First-principles data

gaseous HfCpCl2, name: dichloro(cyclopentadienyl)hafnium
functional: B2GP-PLYP-D3(BJ)//ωB97X-D3(BJ)
remark: not checked against measurements; a ground state's spin is unsure
adiabatic EA: 0.78 eV
vertical detachment energy (VDE) of the anion: 0.92 eV

GaAs (F-43m) with Si on 1.56% of the As sites (3.4×10²⁰ cm⁻³), periodic array of neutral dopants, at the undoped r2SCAN lattice, no spin-orbit coupling
functional: LAK on r2SCAN geometries
remark: the same calculation in HSE06 missed its lab check
calculated doping-induced band gap change between the host-like band edges: -0.028 eV

N2 adsorbed on Mo(110) precovered with 10.7 O per nm², 1.12 nm² cell
functional: RPBE//rev-vdW-DF2
remark: the same calculation in rev-vdW-DF2 missed its lab check on clean surfaces; the layer has a lower arrangement that the search missed
ΔE_ads (negative for stable adsorption): -0.26 eV
ΔE_ads relative to the clean surface (positive = weaker adsorption): 0.52 eV

amorphous InGaZnO₄ quenched at 270 K/ps, O atom (bonded to 2 In and 1 Ga; 3.77 Å from the defect) at interstitial H (charge +1; as a hydroxyl; nearest metals Ga at 2.4 Å, In at 2.6 Å, In at 2.8 Å, Zn at 2.9 Å and Ga at 3.1 Å)
functional: HSE06 on r2SCAN geometries
remark: such values missed their lab check; a learned potential made the glass
¹⁷O quadrupolar coupling constant C_Q: 4.63 MHz